- non-crystalline In–Ga–Zn oxide with [In]:[Ga]:[Zn] = 2:1:3, Zn atom (bonded to 4 O; 3.85 Å from the defect) at an O vacancy holding two H (charge 0; as two H on metals; the missing O was bonded to 4 In; nearest metals In at 2.2 Å, In at 2.3 Å, In at 2.4 Å, In at 2.8 Å and Zn at 3.0 Å): r2SCAN (remark: such values missed their lab check; a learned potential made the glass) quadrupole coupling C_Q of ⁶⁷Zn -13.9 MHz, field-gradient asymmetry η 0.45
- non-crystalline In–Ga–Zn oxide with [In]:[Ga]:[Zn] = 1:1:4, Zn atom (bonded to 4 O; 3.27 Å from the defect) at interstitial H (charge -1; as a hydroxyl; nearest metals Zn at 2.5 Å, Zn at 2.5 Å, In at 2.7 Å, Zn at 2.7 Å and Zn at 2.8 Å): r2SCAN (remark: such values missed their lab check; a learned potential made the glass; metals trap two of the electrons, and in HSE06 such forms are almost never as stable as charge +1; includes a lasting rearrangement of the glass) quadrupole coupling C_Q of ⁶⁷Zn 11.2 MHz, field-gradient asymmetry η 0.33
- amorphous In-Zn mixed oxide with a molar In-to-Zn ratio of 1:3, Zn atom (bonded to 4 O and 1 H; to 5 O without the defect; 2.16 Å from the defect) at an O vacancy holding two H (charge +2; as one H on metal and a hydroxyl; the missing O was bonded to 1 In and 3 Zn; nearest metals In at 1.9 Å, Zn at 2.2 Å, Zn at 2.2 Å, Zn at 2.3 Å and In at 3.3 Å): HSE06 on r2SCAN geometries (remark: such values missed their lab check; a learned potential made the glass) quadrupole coupling C_Q of ⁶⁷Zn -18.2 MHz
- amorphous Ga-Zn mixed oxide with a molar Ga-to-Zn ratio of 1:5, Zn atom (bonded to 4 O at 1.86 to 2.21 Å), undefected host, quenched structure no. 4: HSE06 on r2SCAN geometries (remark: such values missed their lab check; a learned potential made the glass) quadrupole coupling C_Q of ⁶⁷Zn 49.7 MHz
- amorphous Ga-Zn oxide (Ga:Zn = 1:2), Zn atom (bonded to 4 O; to 5 O without the defect; 3.36 Å from the defect) at an O vacancy holding one H (charge -1; as H on metal; the missing O was bonded to 4 Zn; nearest metals Zn at 1.8 Å, Zn at 1.8 Å, Zn at 2.0 Å, Zn at 2.2 Å and Ga at 3.1 Å): r2SCAN (remark: such values missed their lab check; a learned potential made the glass; it may ionize in a larger cell; metals trap two of the electrons, and in HSE06 such forms are almost never as stable as charge +1) quadrupole coupling C_Q of ⁶⁷Zn 40.1 MHz, field-gradient asymmetry η 0.15
- amorphous In-Zn mixed oxide with a molar In-to-Zn ratio of 1:5, Zn atom (bonded to 5 O; to 4 O without the defect; 2.57 Å from the defect) at an O vacancy holding two H (charge +2; as one H on metal and a hydroxyl; the missing O was bonded to 2 In and 2 Zn; nearest metals Zn at 1.9 Å, Zn at 1.9 Å, In at 2.6 Å, In at 2.9 Å and Zn at 3.3 Å): r2SCAN (remark: such values missed their lab check; a learned potential made the glass) quadrupole coupling C_Q of ⁶⁷Zn 17.3 MHz, field-gradient asymmetry η 0.30
- amorphous In-Zn mixed oxide with a molar In-to-Zn ratio of 1:2, Zn atom (bonded to 5 O; 3.85 Å from the defect) at an O vacancy holding one H (charge +1; as H on metal; the missing O was bonded to 3 Zn; nearest metals Zn at 1.7 Å, Zn at 1.8 Å, Zn at 2.7 Å, Zn at 2.9 Å and Zn at 3.2 Å): LAK on r2SCAN geometries (remark: such values missed their lab check; a learned potential made the glass) quadrupole coupling C_Q of ⁶⁷Zn 11.7 MHz
- amorphous In-Zn mixed oxide with a molar In-to-Zn ratio of 1:1, Zn atom (bonded to 3 O; 3.78 Å from the defect) at an O vacancy (charge 0; the missing O was bonded to 1 In and 2 Zn; nearest metals Zn at 1.7 Å, In at 1.8 Å, Zn at 2.3 Å, Zn at 3.4 Å and Zn at 3.5 Å): HSE06 on r2SCAN geometries (remark: such values missed their lab check; a learned potential made the glass; the structure isn't a minimum in HSE06) quadrupole coupling C_Q of ⁶⁷Zn 48.4 MHz
- non-crystalline In–Ga–Zn oxide with [In]:[Ga]:[Zn] = 1:3:6, Zn atom (bonded to 3 O at 1.84 to 1.93 Å), undefected host, quenched structure no. 8: r2SCAN (remark: such values missed their lab check; a learned potential made the glass) quadrupole coupling C_Q of ⁶⁷Zn 52.4 MHz, field-gradient asymmetry η 0.31
- amorphous Ga-Zn mixed oxide with a molar Ga-to-Zn ratio of 5:1, Zn atom (bonded to 4 O; 2.84 Å from the defect) at an O vacancy with one H 2.4 Å away (charge -1; as H on metal; the missing O was bonded to 3 Ga; the metals nearest to the vacant site are Ga at 1.5 Å, Ga at 1.7 Å, Ga at 2.1 Å, Ga at 3.1 Å and Zn at 3.4 Å): r2SCAN (remark: such values missed their lab check; a learned potential made the glass; metals trap two of the electrons) quadrupole coupling C_Q of ⁶⁷Zn -16.9 MHz, field-gradient asymmetry η 0.74
- amorphous Ga-Zn oxide (Ga:Zn = 1:1), Zn atom (bonded to 4 O at 1.90 to 2.16 Å), defect-free, quenched sample 5: r2SCAN (remark: such values missed their lab check; a learned potential made the glass) quadrupole coupling C_Q of ⁶⁷Zn 30.3 MHz, field-gradient asymmetry η 0.29
- non-crystalline InGaZnO4 formed by cooling at 3 kelvin per picosecond, Zn atom (bonded to 4 O at 1.92 to 2.16 Å), undefected host, quenched structure no. 6: r2SCAN (remark: such values missed their lab check; a learned potential made the glass) quadrupole coupling C_Q of ⁶⁷Zn -26.9 MHz, field-gradient asymmetry η 0.47